Calculated properties

When rhombohedral SnMgTe₂ (#166) is calculated with PBEsol (remark: doubtful), the near-Fermi-level density of states (DOS, window half-width ≈ 0.2 eV) is 0.053 states/eV per atom.

We ran LDA on orthorhombic Ag₂CuSn (#25) (uniaxial strain ε = +1% along [001]) and found that its near-Fermi-level density of states (DOS, window half-width ≈ 0.2 eV) is 0.264 states/eV per atom.

We ran LDA on cubic Tl₃RuF₆ (#225) and found that its near-Fermi-level density of states (DOS, window half-width ≈ 0.2 eV) is 0.747 states/eV per atom, its spin polarization P close to the Fermi level is -99.93 % and its largest local spin magnetic moment μ_spin is 0.624 Bohr magnetons.

When hexagonal MoVS₂Se₂ (#187) ((0001)-plane biaxial strain: +1.5%, cell clamped out of plane) is calculated with PBE+D3(BJ), the near-Fermi-level density of states (DOS, window half-width ≈ 0.2 eV) is 0.405 states/eV per atom, the spin polarization P close to the Fermi level is -52.95 %, the largest local spin magnetic moment μ_spin is 0.670 Bohr magnetons, the strain energy E_s is 5.294 meV per atom and the ⟨σ_∥⟩ (tension positive) is 3.287 GPa.

We ran PBEsol on rhombohedral Nd₂Li₃Ag (#166) (uniaxial strain ε = +1% along [0001]) and found that its near-Fermi-level density of states (DOS, window half-width ≈ 0.2 eV) is 2.691 states/eV per atom, its spin polarization P close to the Fermi level is 72.96 %, its largest local spin magnetic moment μ_spin is 3.399 Bohr magnetons, its strain energy E_s is -0.094 meV per atom and its uniaxial tensile stress (negative in compression) is 0.284 GPa.

When cubic RePtNiGa (#216) (fixed MnPtNiGa cell) is calculated with PBEsol, the near-Fermi-level density of states (DOS, window half-width ≈ 0.2 eV) is 1.138 states/eV per atom, the mean Fermi speed is 2.593 10⁵ m/s and the largest local spin magnetic moment μ_spin is 0.000 Bohr magnetons.

We ran PBE on trigonal Pb₃C₂Ge (#156) (under biaxial strain of -0.75% in the (0001) plane) and found that its near-Fermi-level density of states (DOS, window half-width ≈ 0.2 eV) is 0.252 states/eV per atom, its strain energy E_s is 1.180 meV per atom and its ⟨σ_∥⟩ (tension positive) is -0.694 GPa.

We ran optB86b-vdW on ThTc2Si2 (I4/mmm) (+0.8% biaxial strain in the (001) plane) and found that its near-Fermi-level density of states (DOS, window half-width ≈ 0.2 eV) is 0.972 states/eV per atom and its ⟨σ_∥⟩ (tension positive) is 0.727 GPa.

We ran PBE on PdTe2 (P-3m1) (-3% biaxial strain in the (0001) plane, other dimensions held) and found that its near-Fermi-level density of states (DOS, window half-width ≈ 0.2 eV) is 0.511 states/eV per atom, its strain energy E_s is 22.51 meV per atom and its ⟨σ_∥⟩ (tension positive) is -4.958 GPa.

We ran WC on trigonal GaBAs₂ (#156) (fixed GaBP₂ cell) and found that its near-Fermi-level density of states (DOS, window half-width ≈ 0.2 eV) is 0.095 states/eV per atom.

We ran PBEsol on PbSi2CGe2 (P3m1) and found that its near-Fermi-level density of states (DOS, window half-width ≈ 0.2 eV) is 0.286 states/eV per atom.

When MnP-type PtSi (under biaxial strain of -2.4% in the (001) plane) is calculated with PBEsol, the near-Fermi-level density of states (DOS, window half-width ≈ 0.2 eV) is 0.252 states/eV per atom, the strain energy E_s is 16.26 meV per atom and the ⟨σ_∥⟩ (tension positive) is -7.280 GPa.

We ran r²SCAN on tetragonal W₃Re (#123) and found that its near-Fermi-level density of states (DOS, window half-width ≈ 0.2 eV) is 0.596 states/eV per atom and its mean Fermi speed is 5.748 10⁵ m/s.

When a two-dimensional structure of HfPbSe₂Te₂ is calculated with LDA, the near-Fermi-level density of states (DOS, window half-width ≈ 0.2 eV) is 0.404 states/eV per atom.

When a two-dimensional structure of LaYTe₆ (biaxial in-plane strain ε = +3%) is calculated with PBE (remark: doubtful), the near-Fermi-level density of states (DOS, window half-width ≈ 0.2 eV) is 0.308 states/eV per atom.

We ran PW91 on monoclinic WMoGeSi₃ (#8) and found that its near-Fermi-level density of states (DOS, window half-width ≈ 0.2 eV) is 0.106 states/eV per atom.

When tetragonal Pb₅C₃Ge₂ (#119) (under 3 GPa) is calculated with r²SCAN, the near-Fermi-level density of states (DOS, window half-width ≈ 0.2 eV) is 0.297 states/eV per atom.

We ran LDA (VWN) on tetragonal MgAg₆Zn (#123) and found that its near-Fermi-level density of states (DOS, window half-width ≈ 0.2 eV) is 0.272 states/eV per atom.

When trigonal TaMoS₃Te (#156) is calculated with r2SCAN+rVV10, the near-Fermi-level density of states (DOS, window half-width ≈ 0.2 eV) is 0.632 states/eV per atom.

We ran PBEsol on Au3In4Sn2 (P-3m1) (P-3m1 order with 67% unlike pairs) and found that its near-Fermi-level density of states (DOS, window half-width ≈ 0.2 eV) is 0.350 states/eV per atom and its E − E(P3m1 ordering) is 0.325 meV per atom.

We ran TPSS on rhombohedral TiMoCSi (#160) and found that its near-Fermi-level density of states (DOS, window half-width ≈ 0.2 eV) is 0.767 states/eV per atom and its mean Fermi speed is 3.433 10⁵ m/s.

We ran PBE on tetragonal TaSbSe₅ (#107) and found that its near-Fermi-level density of states (DOS, window half-width ≈ 0.2 eV) is 0.438 states/eV per atom.

When orthorhombic ScTaAl₂ (#31) (under biaxial strain of +1% in the (001) plane) is calculated with LAK, the near-Fermi-level density of states (DOS, window half-width ≈ 0.2 eV) is 0.525 states/eV per atom.

We ran LDA on rhombohedral AlNi (#166) and found that its near-Fermi-level density of states (DOS, window half-width ≈ 0.2 eV) is 0.370 states/eV per atom.

When orthorhombic WMoGe₂Si₂ (#38) (under biaxial strain of +3% in the (001) plane) is calculated with LDA (remark: doubtful), the near-Fermi-level density of states (DOS, window half-width ≈ 0.2 eV) is 0.135 states/eV per atom.

When B1-MoN (Fm-3m) is calculated with PBEsol, the near-Fermi-level density of states (DOS, window half-width ≈ 0.2 eV) is 0.801 states/eV per atom.

When rhombohedral Sb (#166) is calculated with LDA (remark: doubtful), the near-Fermi-level density of states (DOS, window half-width ≈ 0.2 eV) is 0.063 states/eV per atom.

When hexagonal Ti₂InN (#194) (under 3 GPa) is calculated with PBEsol, the near-Fermi-level density of states (DOS, window half-width ≈ 0.2 eV) is 0.531 states/eV per atom.

When TaNb2N3 (Cm) (-2.4% biaxial strain in the (001) plane) is calculated with PBE, the near-Fermi-level density of states (DOS, window half-width ≈ 0.2 eV) is 0.089 states/eV per atom.

We ran PBEsol on orthorhombic Ti₂ZnSn (#47) (under 1.5 GPa) and found that its near-Fermi-level density of states (DOS, window half-width ≈ 0.2 eV) is 0.753 states/eV per atom and its mean Fermi speed is 3.261 10⁵ m/s.

When tetragonal CaPt₂P₂ (#139) is calculated with optB88-vdW, the near-Fermi-level density of states (DOS, window half-width ≈ 0.2 eV) is 0.378 states/eV per atom.

We ran AM05 on cubic NiTi₂ (#225) and found that its near-Fermi-level density of states (DOS, window half-width ≈ 0.2 eV) is 1.735 states/eV per atom, its elastic stiffness coefficient c11 is 178.3 GPa and its elastic stiffness coefficient c12 is 116.9 GPa.